Computed values

According to DFT (PBEsol), ScIn2N3 (space group #164) (-0.5% biaxial strain parallel to (0001)) (remark: without LO-TO splitting) has a top zone-centre optical mode of 591 cm⁻¹. At the hybrid DFT (HSE06) level, YV2Ge2 (space group #139) (remark: without LO-TO splitting) shows a top zone-centre optical mode of 308 cm⁻¹.